Calculated properties

At the r2SCAN+U level, Be4Al5V3O16 (Pmn2_1, orthorhombic) shows a ΔEf of -3.1 eV/atom.
According to r²SCAN, MgInSi (P-1, triclinic) has a ΔEf of -0.1 eV/atom.
According to r²SCAN, NiPd3Te (I4/mmm, tetragonal) has a ΔEf of -0.1 eV/atom.
According to r²SCAN, CaNbO3 (Pnma, orthorhombic) has a ΔEf of -3.1 eV/atom.
According to r2SCAN+rVV10, PtTi2Te4 (P2_1/m, monoclinic) has a ΔEf of -0.7 eV/atom.
At the r²SCAN level, Li15PdTe8 (F-43m, cubic) shows a ΔEf of -1.1 eV/atom.
At the r²SCAN level, Cu2Mn3Te4 (Pna2_1, orthorhombic) shows a ΔEf of -0.4 eV/atom.
At the r²SCAN level, Sr2Y2Se5 (P-1, triclinic) shows a ΔEf of -2.3 eV/atom.